Calculated properties

When the (100) surface of ScFeSi (I4/mmm) (5.8 Å film) is calculated with PBEsol+DMFT, the highest long-lived on-site d-electron moment in the paramagnetic (PM) phase is 0.976 μ_B, the largest equal-time local magnetic moment of any d shell is 1.907 μ_B and the quasiparticle mass enhancement factor m*/m_b is 1.693.
We ran PBEsol+DMFT on a substitutional Al impurity at the Zn site (next to 5 Pd, 1 Ti and 8 Zn) in Zn3Pd2Ti (P4mm, tetragonal) (1 in 12) and found that its highest long-lived on-site d-electron moment in the paramagnetic (PM) phase is 0.480 μ_B and its largest equal-time local magnetic moment of any d shell is 1.764 μ_B.
When Mn2RhVSe8 (P-1, triclinic) is calculated with PBEsol+DMFT, the highest long-lived on-site d-electron moment in the paramagnetic (PM) phase is 3.045 μ_B and the largest equal-time local magnetic moment of any d shell is 3.303 μ_B.
When a substitutional Li impurity at the Zn site in Al3ZnRu2 (P4/mmm, tetragonal) (1 in 4) is calculated with PBEsol+DMFT, the highest long-lived on-site d-electron moment in the paramagnetic (PM) phase is 0.055 μ_B and the largest equal-time local magnetic moment of any d shell is 1.362 μ_B.
We ran PBEsol+DMFT on a substitutional Sb impurity at the Co site in cubic Laves phase Co2Ta (1 in 16) and found that its highest long-lived on-site d-electron moment in the paramagnetic (PM) phase is 0.248 μ_B and its largest equal-time local magnetic moment of any d shell is 1.505 μ_B.
When HfNiSi2 (P21/m) is calculated with PBEsol+DMFT, the highest long-lived on-site d-electron moment in the paramagnetic (PM) phase is 0.017 μ_B, the largest equal-time local magnetic moment of any d shell is 0.949 μ_B and the quasiparticle mass enhancement factor m*/m_b is 1.018.
We ran PBEsol+DMFT on Mn3CrHf2 (R-3m, rhombohedral) and found that its highest long-lived on-site d-electron moment in the paramagnetic (PM) phase is 0.671 μ_B, its largest equal-time local magnetic moment of any d shell is 2.126 μ_B and its quasiparticle mass enhancement factor m*/m_b is 1.633.
We ran PBEsol+DMFT on the (001) face of CoRh4 (C2/m, monoclinic) (16.8 Å film) and found that its highest long-lived on-site d-electron moment in the paramagnetic (PM) phase is 1.100 μ_B, its largest equal-time local magnetic moment of any d shell is 1.778 μ_B and its quasiparticle mass enhancement factor m*/m_b is 1.784.
When Ni3In2Se2 (R-3m) is calculated with PBEsol+DMFT, the highest long-lived on-site d-electron moment in the paramagnetic (PM) phase is 0.079 μ_B and the largest equal-time local magnetic moment of any d shell is 0.982 μ_B.
When Ni5MgP2 (Immm, orthorhombic) is calculated with PBEsol+DMFT, the highest long-lived on-site d-electron moment in the paramagnetic (PM) phase is 0.085 μ_B, the largest equal-time local magnetic moment of any d shell is 0.986 μ_B and the quasiparticle mass enhancement factor m*/m_b is 1.311.
We ran PBEsol+DMFT on the (001) surface of La2NiS (Cmcm) (6.2 Å film) and found that its highest long-lived on-site d-electron moment in the paramagnetic (PM) phase is 0.050 μ_B and its largest equal-time local magnetic moment of any d shell is 1.040 μ_B.
We ran PBEsol+DMFT on the (100) face of Co2NbScSb2 (Pmn2_1, orthorhombic) (10.5 Å film) and found that its highest long-lived on-site d-electron moment in the paramagnetic (PM) phase is 0.159 μ_B and its largest equal-time local magnetic moment of any d shell is 1.748 μ_B.
When Ga substituting for Si (next to 6 Co, 1 Fe and 6 Si) in FeCo3Si4 (R3) (1 in 16) is calculated with PBEsol+DMFT, the highest long-lived on-site d-electron moment in the paramagnetic (PM) phase is 0.396 μ_B and the largest equal-time local magnetic moment of any d shell is 1.648 μ_B.
When a (10-10) film of Fe2Ge (about 11 Å thick, with Pt for the outermost Fe) is calculated with PBEsol+DMFT, the highest long-lived on-site d-electron moment in the paramagnetic (PM) phase is 2.297 μ_B, the largest equal-time local magnetic moment of any d shell is 2.586 μ_B and the quasiparticle mass enhancement factor m*/m_b is 3.741.
When a (10-10) film of AlFe3 (about 9 Å thick ({10-10} on the underlying hexagonal axes), with Ni for the outermost Fe) is calculated with PBEsol+DMFT, the highest long-lived on-site d-electron moment in the paramagnetic (PM) phase is 1.863 μ_B, the largest equal-time local magnetic moment of any d shell is 2.366 μ_B and the quasiparticle mass enhancement factor m*/m_b is 3.810.
We ran PBEsol+DMFT on Se substituting for As in CrAs2 (Pnn2) (1 in 24) and found that its highest long-lived on-site d-electron moment in the paramagnetic (PM) phase is 2.810 μ_B and its largest equal-time local magnetic moment of any d shell is 3.152 μ_B.
When the (110) surface of CoPtNi2Al2 (P4mm) (4.0 Å film) is calculated with PBEsol+DMFT, the highest long-lived on-site d-electron moment in the paramagnetic (PM) phase is 0.764 μ_B, the largest equal-time local magnetic moment of any d shell is 1.555 μ_B and the quasiparticle mass enhancement factor m*/m_b is 1.855.
When a substitutional Au impurity at the Ni site (site 2 of 3) in Al6Cu2Ni3Co (P4mm, tetragonal) (16.7% Au) is calculated with PBEsol+DMFT, the highest long-lived on-site d-electron moment in the paramagnetic (PM) phase is 0.265 μ_B and the largest equal-time local magnetic moment of any d shell is 1.320 μ_B.
When Zr11TaCo2Ga4 (Amm2) is calculated with PBEsol+DMFT, the highest long-lived on-site d-electron moment in the paramagnetic (PM) phase is 0.064 μ_B and the largest equal-time local magnetic moment of any d shell is 1.445 μ_B.
When a substitutional Mn impurity at the Co site (next to 4 Co and 4 Ir) in GaCo2Ir (F-43m, cubic) (12.5% Mn) is calculated with PBEsol+DMFT, the highest long-lived on-site d-electron moment in the paramagnetic (PM) phase is 3.440 μ_B and the largest equal-time local magnetic moment of any d shell is 3.634 μ_B.
When Co5Ru4 (I4/mmm, tetragonal) is calculated with PBEsol+DMFT, the highest long-lived on-site d-electron moment in the paramagnetic (PM) phase is 0.377 μ_B, the largest equal-time local magnetic moment of any d shell is 1.564 μ_B and the quasiparticle mass enhancement factor m*/m_b is 1.579.
When Fe4VTi3 (P4/mmm, tetragonal) is calculated with PBEsol+DMFT, the highest long-lived on-site d-electron moment in the paramagnetic (PM) phase is 0.393 μ_B, the largest equal-time local magnetic moment of any d shell is 1.861 μ_B and the quasiparticle mass enhancement factor m*/m_b is 1.478.
We ran PBEsol+DMFT on a sheet of NiS6F2 (C2/m, monoclinic) (2 layers) (remark: not the ground state) and found that its highest long-lived on-site d-electron moment in the paramagnetic (PM) phase is 1.899 μ_B and its largest equal-time local magnetic moment of any d shell is 1.933 μ_B.
When Mn substituting for Pt in NiAs-type PtSn (P63/mmc) (6.25% Mn) is calculated with PBEsol+DMFT, the highest long-lived on-site d-electron moment in the paramagnetic (PM) phase is 3.327 μ_B and the largest equal-time local magnetic moment of any d shell is 3.516 μ_B.
We ran PBEsol+DMFT on La2Ti3MnB4 (C222) and found that its highest long-lived on-site d-electron moment in the paramagnetic (PM) phase is 0.611 μ_B, its largest equal-time local magnetic moment of any d shell is 2.048 μ_B and its quasiparticle mass enhancement factor m*/m_b is 1.226.
We ran PBEsol+DMFT on V2Se3 (Cm, monoclinic) and found that its highest long-lived on-site d-electron moment in the paramagnetic (PM) phase is 0.846 μ_B, its largest equal-time local magnetic moment of any d shell is 2.035 μ_B and its quasiparticle mass enhancement factor m*/m_b is 1.754.
When Cl substituting for O in NbO (Pm-3m) (1 in 12) is calculated with PBEsol+DMFT, the highest long-lived on-site d-electron moment in the paramagnetic (PM) phase is 0.198 μ_B and the largest equal-time local magnetic moment of any d shell is 1.632 μ_B.
When the (100) surface of Mn2FeCo (I4/mmm) (3.4 Å film) is calculated with PBEsol+DMFT, the highest long-lived on-site d-electron moment in the paramagnetic (PM) phase is 3.716 μ_B and the largest equal-time local magnetic moment of any d shell is 3.830 μ_B.
When a substitutional Zn impurity at the Al site (11-fold site) in Al8Fe5 (I-43m, cubic) (1 in 16) is calculated with PBEsol+DMFT, the highest long-lived on-site d-electron moment in the paramagnetic (PM) phase is 1.455 μ_B and the largest equal-time local magnetic moment of any d shell is 2.122 μ_B.
We ran PBEsol+DMFT on a substitutional Nb impurity at the Sn site (site 2 of 3) in Sn3GeS3Se5 (P3m1, trigonal) (1 in 12) and found that its highest long-lived on-site d-electron moment in the paramagnetic (PM) phase is 0.239 μ_B and its largest equal-time local magnetic moment of any d shell is 1.657 μ_B.
We ran PBEsol+DMFT on a substitutional Mn impurity at the S site (site 1 of 3) in ZrS3 (P2_1/m, monoclinic) (1 in 24) and found that its highest long-lived on-site d-electron moment in the paramagnetic (PM) phase is 4.633 μ_B and its largest equal-time local magnetic moment of any d shell is 4.676 μ_B.
We ran PBEsol+DMFT on a neutral vacant Cr site in Pt5CrAs (P4/mmm, tetragonal) (28-atom cell) and found that its highest long-lived on-site d-electron moment in the paramagnetic (PM) phase is 3.544 μ_B and its largest equal-time local magnetic moment of any d shell is 3.777 μ_B.